r2SCAN+rVV10 predicts that the reaction Si-CH3 + CH3OH → Si-OCH3 + CH4 of one molecule with one Si-CH3 bond in Si40C44H60 model of a-SiC:H at 42 at% H (at one 1.85 Å bond picked for a low transition state, with the attacked Si bonded to 4 C, and the leaving C to 3 H and 1 Si at angles of 105°, 111° and 116° to the bond, with the molecule beside it, before it reacts) (remark: the glass is a bond-switching model) has a distance from the attacked Si to the leaving C of 1.85 Å, a distance from the attacked Si to the molecule's O of 3.60 Å, a distance from the molecule's O to the transferred H of 0.97 Å and a distance from the leaving C to the transferred H of 3.88 Å. r2SCAN+rVV10 gives the reaction Si-C + CH3OH → Si-OCH3 + H-C of one molecule with one Si-C bond in Si32C16O48H32 supercell representing OSG (SiCOH) with one CH2 bridge per three oxygen bridges (single representative site, Si-C length 1.85 Å, attacked Si coordination 2 O + 2 C, leaving C coordination 2 H + 2 Si, angles at C of 109, 109 and 110 deg to the bond, intact molecule beside it) (remark: the glass is a bond-switching model) a distance from the attacked Si to the leaving C of 1.85 Å, a distance from the attacked Si to the molecule's O of 2.99 Å, a distance from the molecule's O to the transferred H of 0.97 Å and a distance from the leaving C to the transferred H of 3.52 Å.